P212121 GeF2(100) on Pca21 ZrO2(100) by r2SCAN+rVV10 with HSE06 band edges → valence band offset Ev(GeF₂) − Ev(ZrO₂) 1.66 eV, conduction band offset Ec(GeF₂) − Ec(ZrO₂) 1.30 eV